Calculations on a Gd substitutional on Mg in periclase (MgO) with r2SCAN with HSE06 band edges + a polaron self-interaction correction (remark: such peaks were too low in GaN; this method missed its lab check on levels) yield an emission maximum assuming radiative hole capture by a center of charge 0 of 4.82 eV.
With r2SCAN+rVV10 with HSE06 band edges, we obtain for the Al interstitial in 2H-MoSe2 (remark: a lower state may be missing; such peaks were too low in GaN) a PL band maximum ħω_max for radiative capture of a CBM electron in charge state +2 of 0.97 eV.